Simulation summary

scheelite-type BiLiF4, Cl_F center, 1/16 substitution | r2SCAN+D4 | substitution energy 2.45 eV